Calculated properties

## Zn4SeO3 [Amm2, no. 38]
SevenNet-l3i5 (machine-learned potential) results
mixing energy relative to ZnO and ZnSe in the P42/mnm structure: 143.5 meV per atom

## Zn4Se3O [Amm2, no. 38]
PBE results
mixing energy relative to ZnO and ZnSe in the P42/mnm structure: 113.9 meV per atom